Simulation summary

La₂SnO₅ [Pnma], (100) facet, terminated by 2 O over LaSnO, from the bulk band edges / DFT-HSE06 / IP: 5.91 eV
Mg₄Se₃S [Pmn2₁], (010) facet, terminated by Mg₂Se₂ over Mg₂SeS, from the bulk band edges / r2SCAN+rVV10 / IP: 6.66 eV
Y₆MnSi₂S₁₄ [P3], (101̄0) facet, terminated by a half-occupied layer of Mn over S, from the bulk band edges / DFT-HSE06 / IP: 5.39 eV
Li₂NbF₆ [P3̄1m], (101̄0) facet, terminated by LiF₂ over NbF₂, from the bulk band edges / DFT-HSE06 / IP: 5.00 eV
W₇MoSe₁₆ [P6̄m2], (0001) facet, terminated by 4 Se over 4 W, from the bulk band edges / DFT-HSE06 / IP: 5.20 eV
pyrite-type SnO2 [Pa-3], (110) surface, ending in O over Sn2O2, from the bulk band edges / DFT-HSE06 / IP: 8.30 eV; vs experiment: SnO2 (P42/mnm): ionisation energy = 8.6 eV
BaCuTeF [P4/nmm], (102) surface, ending in CuF over BaTe, from the bulk band edges / DFT-r2SCAN / IP: 3.66 eV
tysonite-type bismuth trifluoride, (101̄0) facet, terminated by F over BiF, F, F and BiF, from the bulk band edges / DFT-r2SCAN / IP: 7.94 eV
patronite vanadium tetrasulfide, (010) facet, terminated by S over 2 S, from the bulk band edges / r2SCAN+rVV10 / IP: 5.05 eV
CrF3 [R-3c], (11-20) surface, ending in 2 F over F, from the bulk band edges / DFT-HSE06 / IP: 10.22 eV
germanium difluoride (GeF₂) [P2₁2₁2₁], (010) facet, terminated by a half-occupied layer of Ge over F, F, F, F, 2 Ge and F, from the bulk band edges / DFT-HSE06 / IP: 7.03 eV
AlTiW₂O₈ [P1̄], (100) facet, terminated by 3 O over O, from the bulk band edges / r2SCAN+U / IP: 5.49 eV
Ir₄Ge₅ [P4̄c2], (104) facet, terminated by Ge over 2 Ge, from the bulk band edges / DFT-r2SCAN / IP: 4.60 eV
BaTiOF₄ [Pbcm], (010) facet, terminated by 3 F over Ba, from the bulk band edges / DFT-HSE06 / IP: 7.60 eV
AgPtTeO6 [C2/c], (001) surface, ending in half a plane of Ag over 3 O, from the bulk band edges / DFT-HSE06 / IP: 7.04 eV
AgInSeS [Cc], (111̄) facet, terminated by Ag over S, from the bulk band edges / DFT-HSE06 / IP: 6.19 eV